Computed values

Crystal, Space group, Case, Theory, Remark, Result, experimental value
BaNd2ZnO5, "I4/mcm, No. 140", -, TASK, 4f levels left out, calculated excess of the least direct gap over the band gap in TASK 0.28 eV, -
beta-Sr2SiO4, -, -, r2SCAN, -, density 4.54 g/cm³; energy above competing phases -59 meV/atom; cohesive energy 6.10 eV/atom, "Sr2SiO4 (orthorhombic, Pnma): density = 4.5 g/cm³ (298 K)"
Cu(IO3)2, "P2_1, No. 4", -, an independent-particle absorption spectrum (r²SCAN+U), -, limiting solar efficiency of a film 100 nm thick 9.2 %, -
Pd2InAs, "P2_1/c, No. 14", -, r2SCAN, -, "spin polarisation of the current, negative for the minority spin 0.00 %; lowest plasma frequency of any direction 3.53 eV; highest plasma frequency of any direction 3.87 eV; resistivity times mean free path 23.1 10⁻¹⁶ Ω m²; resistivity times mean free path, along the best axis 20.9 10⁻¹⁶ Ω m²; resistivity times mean free path, along the worst axis 24.9 10⁻¹⁶ Ω m²", -
BaPdSi3, "I4mm, No. 107", -, PBEsol, -, bulk modulus 91 GPa, -
Ni2V2O7, "P2_1/c, No. 14", -, "Meep, on r²SCAN with the gap of HSE06", -, wire-grid extinction ratio at 193 nm 37.4 dB; wire-grid transmittance at 193 nm 24 %, -
Sr3Al2O6, "R-3m, No. 166", element: O, "HSE06, with a core hole", -, range of the O 1s binding energies over the sites in HSE06 1.23 eV, -
Rh2In2Sn, "P-3m1, No. 164", -, r²SCAN+rVV10, -, volume 18.9 Å³/atom, -
MoNiB2, "Pnma, No. 62", spin-orbit: if heavy, linear response in r²SCAN, -, "electron-phonon coupling λ in r2SCAN, with any correction for spin-orbit coupling 0.28", -
Hf3C2O, "C2/m, No. 12", -, r2SCAN, -, lightness L* 73; redness a* 13; yellowness b* 25; least plasma energy over polarisations 4.85 eV; ratio of the second-greatest to the greatest of the three principal plasma energies 0.99; share of sunlight that a flat surface absorbs 40 %, -
BaSe3, P-421m, -, "HSE06 with spin-orbit coupling, on the junction's k-mesh", -, "calculated band gap of the junction's crystal, with spin-orbit coupling 1.85 eV", -
Cd2Mn3O8, "C2/m, No. 12", temperature: 300, Boltzmann equation in r²SCAN+U, without scattering by spins, mean lattice thermal conductivity at 300 K by the Boltzmann equation in r2SCAN+U 10.24 W/(m K); lattice thermal conductivity in r2SCAN+U at 300 K in the worst direction 8.42 W/(m K); ratio of the best direction's lattice thermal conductivity to the worst's at 300 K by the Boltzmann equation in r2SCAN+U 1.46, -
Zr8C4O3, "C2/m, No. 12", -, r2SCAN, -, plasma energy in r2SCAN 3.31 eV; resistivity at 300 K of a square wire 8 nm wide in r2SCAN 64.8 μΩ cm; phonon-limited resistivity at 77 K by Ziman's formula in r2SCAN 4.05 μΩ cm; Drude lifetime of the electrons at 300 K in r2SCAN 9.3 fs; rise of the phonon-limited resistivity with temperature at 300 K in r2SCAN 0.434 % per K; ratio of the highest to the lowest resistivity by direction 1.76, -
CdSnSb2, I-42d, -, "r²SCAN+rVV10, with independent particles", -, film's extinction coefficient k at 193 nm 2.06; film's refractive index n at 193 nm 0.84; thickness for an optical density of 3 at 193 nm 55 nm, -
Lu3Al, "P6_3/mmc, No. 194", -, r2SCAN, -, formation energy -0.21 eV/atom, -
Ca2RuO4, "P2_1/c, No. 14", "u: 5.2, double counting: following, bands: r2scan, kelvin: 600", r²SCAN+DMFT at 600 K with U = 5.2 eV, -, resistivity's change with a tenth of the assumed scattering rate 21 %; paramagnet's electronic thermal conductivity at 600 K by DMFT 2.3 W/(m K), -